When the product complex of the gas-phase reaction Si(CH3)2(N(CH3)2)2 + Si(NH2)4 → Si(CH3)2(NH2)(N(CH3)2) + Si(NH2)3(N(CH3)2) (singlet; second reactant: a molecular model of an amino group; surface modeled: silicon nitride) is calculated with ωB97M-V//ωB97X-D3(BJ) (remark: not checked against measurements), the enthalpy at 298 K relative to the separated reactants is -29.0 kJ/mol.
When the reactant complex of the gas-phase oxidative addition WCp2 + SiH2Cl2 → WH(SiHCl2)Cp2 (triplet) is calculated with PBE0-D3(BJ)//ωB97X-D3(BJ) (remark: not checked against measurements; strong spin-orbit coupling is left out), the enthalpy at 298 K relative to the separated reactants is -15.0 kJ/mol.
We ran ωB97M-V//ωB97X-D3(BJ) on the product complex of the gas-phase ligand exchange ScCl3 + AlI3 → ScCl2I + AlClI2 (singlet) (remark: not checked against measurements) and found that its enthalpy at 298 K relative to the separated reactants is -154.3 kJ/mol.
When the reactant complex of the gas-phase protolysis TiBr4 + (CH3)3CNH2 → Ti((CH3)3CNH)Br3 + HBr (singlet) is calculated with r2SCAN-D4//ωB97X-D3(BJ) (remark: not checked against measurements), the enthalpy at 298 K relative to the separated reactants is -54.7 kJ/mol.
When the product complex of the gas-phase silylation MoBr4 + Si2H6 → Mo(SiH3)Br3 + SiH3Br (triplet) is calculated with PBE0-D3(BJ)//ωB97X-D3(BJ) (remark: not checked against measurements), the enthalpy at 298 K relative to the separated reactants is -12.1 kJ/mol.
When the reactant complex of the gas-phase oxidative addition Ir(acac)(CO) + HI → IrH(acac)I(CO) (singlet; acac: acetylacetonate) is calculated with ωB97M-V//ωB97X-D3(BJ) (remark: not checked against measurements), the enthalpy at 298 K relative to the separated reactants is -121.0 kJ/mol.
We ran ωB97M-V//ωB97X-D3(BJ) on the reactant complex of the gas-phase reaction Ru(cyclo[CHCHCHCHN])(EtCp) + Si(OH)4 → Ru(OSi(OH)3)(EtCp) + cyclo[CHCHCHCHNH] (singlet; second reactant: a molecular model of a silanol, in a model with no Si-H; surface modeled: silica) (remark: not checked against measurements) and found that its enthalpy at 298 K relative to the separated reactants is -48.2 kJ/mol.
We ran ωB97M-V//ωB97X-D3(BJ) on the reactant complex of the gas-phase ligand exchange Al(CH3CH(CH3)O)(CH3)2 + AlCl3 → Al(CH3CH(CH3)O)(CH3)Cl + Al(CH3)Cl2 (spin singlet) (remark: not checked against measurements) and found that its enthalpy at 298 K relative to the separated reactants is -226.8 kJ/mol.